DFT results

Within PBE+D3(BJ), BiSb₃Se₄Te₂ (Pm) (under biaxial strain of +0.8% in the (001) plane) is found to have an average volume per atom of 28.6 Å^3/atom. Within bond-order (force field), Cd₂SeTe (P3m1) (under biaxial strain of +2.25% in the (0001) plane) is found to have an average volume per atom of 31.5 Å^3/atom.